{"formula": "Mo3WTe3S2Se3", "sg": "Pm, #6", "xc": "LAK", "remark": "doubtful: it includes the strain energy of another functional's geometry", "enthalpy of mixing ΔH_mix from the Pm end members WMo3S5Se3 and WMo3Te5Se3 [meV/atom]": 18.76}
{"formula": "Mo3WTe4SSe3", "sg": "Pm, #6", "xc": "DFT-LDA", "remark": "doubtful: it includes the strain energy of another functional's geometry", "enthalpy of mixing ΔH_mix from the Pm end members WMo3S5Se3 and WMo3Te5Se3 [meV/atom]": 6.721}